{"compound": "near-interface Ge dangling bond (back bonds: 2 Ge, 1 O) in HfO2 on Ge(001)", "system": "0.3 Å into the Ge from interface 2, the lower (001) face of Ge against HfO2", "method": "HISS", "remark": "one site in one model; shallow levels aren't counted", "energetically favored charge state with EF at the VBM of germanium [e]": 0.00, "most stable charge state for a Fermi level at the Ge conduction-band edge [e]": -1}
{"compound": "diamond cubic silicon", "space_group": "#227", "system": "(O(i)–S(Si)) defect complex, charge +1, spin 1/2, about C1 symmetry, nucleus: Si with 4 Si at 2.35 to 2.36 Å, 3.64 Å from the atom with the most spin", "method": "DD-PBE0 on HSE06 geometries", "local spin population from Voronoi analysis [electrons]": 0.029}
{"compound": "bare Rh(111)", "system": "surface Rh atom (bonded to H and 9 Rh; level with the adsorbate-free surface's top heavy atom; one of 3 alike) beside adsorbed atomic H, coverage 1.01 per nm²", "method": "RPBE ΔSCF on r2SCAN+rVV10 geometries", "rhodium 3d5/2 electron binding energy below the Fermi level after calibration against a single experimental peak [eV]": 306.80, "Rh 3d5/2 binding energy shift relative to the substrate peak [eV]": -0.42}
{"compound": "SiO2 on Si(110)", "system": "O atom (bonded to 2 Si at 1.62 to 1.64 Å with an angle of 127°; 2.3 Å from the defect's centre; 2.3 Å into the amorphous SiO2 from the interface) at an O vacancy (charge 0; 0.6 Å into the amorphous SiO2 from the interface) in a stack", "method": "HSE06 ΔSCF", "remark": "atoms' shifts narrowly missed their lab check; one small model of the interface", "O 1s binding energy shift with respect to the same atom without the defect [eV]": -0.19}
{"compound": "gaseous LiMe", "system": "name: methyllithium", "method": "binary-encounter-Bethe (BEB) theory on Hartree-Fock orbitals with an ωB97M-V threshold", "remark": "not checked against measurements", "electron-impact ionization rate constant (Maxwellian EEDF, Te = 2 eV) [m³/s]": 7.4e-16, "electron-impact ionization rate constant (Maxwellian EEDF, Te = 3 eV) [m³/s]": 3.8e-15, "electron-impact ionization rate constant (Maxwellian EEDF, Te = 5 eV) [m³/s]": 1.7e-14, "electron-impact ionization rate constant (Maxwellian EEDF, Te = 10 eV) [m³/s]": 6.2e-14}
{"compound": "gas-phase dissociative electron attachment e⁻ + BCl(NMe2)2 → BCl(NMe2) + NMe2⁻", "method": "PBE0-D3(BJ)//ωB97X-D3(BJ)", "remark": "not checked against measurements", "thermodynamic energy threshold E_thr at 0 K [eV]": 4.16}
{"compound": "amorphous SiO2 film surface with an areal OH density of 4.1/nm²", "system": "reaction O-H* + HfCp(NMe2)3 → O-Hf(C5H5)(NMe2)2* + HNMe2 (HfCp(NMe2)3 = (cyclopentadienyl)tris(dimethylamido)hafnium) at a full inhibitor layer of pivalic acid (bound by tBuCOOH + OH* → C5H9O2* + H2O; 2.8 per nm²), less one molecule per cell,, 1.45 nm² cell, gas at 10 Pa", "method": "transition-state theory on optB88-vdW//r2SCAN+rVV10", "remark": "not checked against measurements; an unconfirmed saddle; one patch of a glass that a learned potential made; the slab has a lower form; with estimated vibrations", "activation energy for reaction out of the adsorbed state from the Arrhenius equation at 250 °C [eV]": 0.82, "log10 of the first-order rate constant for reaction of the adsorbed species, in s⁻¹, at 250 °C": 2.6, "log10 of the back-reaction rate constant in s⁻¹ at 250 °C": 11.9, "log10 of the reaction probability per surface collision at 250 °C": -4.2}
{"compound": "gas-phase dissociation Ir(acac)(CO) → Ir(CO) + acac", "system": "acac: acetylacetonato", "method": "B2GP-PLYP-D3(BJ)//ωB97X-D3(BJ)", "remark": "not checked against measurements", "ΔE_diss(0 K) [eV]": 3.70}
{"compound": "splitting of chemisorbed Ru(CH2CHCHCH) into a ruthenium adatom and adsorbed CH2CHCHCH on Ru(0001)", "method": "rev-vdW-DF2", "remark": "this method missed its lab check", "energy barrier for the surface reaction from the adsorbed initial state [eV]": 0.53}
{"compound": "Ca/Nb co-substituted Pca2₁ HfO2 (Ca on 3.12% of cation sites, Nb on 6.25% of cation sites)", "system": "stress-free, one quasi-random Hf29Nb2CaO64 cell", "method": "r2SCAN+rVV10", "remark": "not checked against measurements", "⟨ε∞⟩": 4.82}
{"compound": "low-density amorphous InGaZnO4 (4.75 g/cm³)", "system": "O atom (neighbours Ga at 1.81 Å (which has 4 O), Zn at 2.03 Å (4 O), In at 2.12 Å (4 O); 3.02 Å from the defect) at an O vacancy holding one H (charge +1; as H on metal; the missing O was bonded to 1 In and 2 Ga; nearest metals In at 2.0 Å, Ga at 2.7 Å, Ga at 2.9 Å, Zn at 3.2 Å and Zn at 3.3 Å)", "method": "r2SCAN ΔSCF", "remark": "not checked against measurements; a learned potential made the glass; includes a lasting rearrangement of the glass; without the cell's charged background, about 0.2 eV higher per unit of positive charge", "O 1s core-level binding energy shift relative to the O average in the defect-free film [eV]": -0.29}
{"compound": "monoclinic hafnium dioxide", "space_group": "#14", "system": "Si(Hf), charge +1, spin 1/2, about C1 symmetry, nucleus: O with 3 Hf at 2.04 to 2.14 Å, 2.71 Å from the atom with the most spin", "method": "DFT-HSE06", "principal component of A(¹⁷O) with the smallest absolute value [MHz]": -0.27, "¹⁷O A-tensor eigenvalue of intermediate magnitude [MHz]": -0.41, "principal component of A(¹⁷O) with the largest absolute value [MHz]": -15.9, "core spin-polarisation contribution to A_iso(¹⁷O) [MHz]": 4.24}
{"compound": "amorphous Ta2O5", "system": "reaction Ta-O + HF → Ta-F + H-O of one molecule with one Ta-O bond, at one 2.06 Å bond picked for a low transition state, with the attacked Ta bonded to 5 O, and the leaving O to 2 Ta at an angle of 139° to the bond", "method": "r2SCAN+rVV10", "remark": "a learned potential made the glass; other bonds change too", "zero-point contribution to the precursor-state energy (referenced to the gas-phase molecule and pristine glass) [eV]": 0.07}
{"compound": "tantalum disilicide", "space_group": "#180", "system": "W substituting for Ta at the (0001) stacking fault, with a shift of 1/6[2-1-10]", "method": "PBEsol on r2SCAN geometries", "remark": "not checked against measurements", "E_seg at the site nearest the fault plane, negative for binding [eV]": -0.001, "segregation energy at the lowest-energy site near the fault (negative = bound) [eV]": -0.076}
{"compound": "bare C54-TiSi2(001)", "system": "Si atom (bonded to N and 3 C) of intact adsorbed SiMe3(NMe2), coverage 0.64 per nm²", "method": "r2SCAN+rVV10", "remark": "the thin slab distorts; the surface is metastable, as it has a lower form; a bond of the surface opens", "r(Si-N) [angstrom]": 1.83, "Si-C bond length (min) [angstrom]": 1.86, "longest Si–C bond [angstrom]": 1.88, "z − z(top heavy atom of the adsorbate-free surface) [angstrom]": 3.5}
{"compound": "bare Mo(110)", "system": "C atom (bonded to O and Mo, and to 3 Mo of the surface; C-O 1.36 Å, C-Mo 2.51 Å, C-surface Mo 2.02 to 2.28 Å; one of 2 alike) of intact adsorbed Mo(CO)6, coverage 0.89 per nm²", "method": "r2SCAN+rVV10", "remark": "partly dissociated, with a bond stretched by over 18%", "z − z(top heavy atom of the adsorbate-free surface) [angstrom]": 1.4}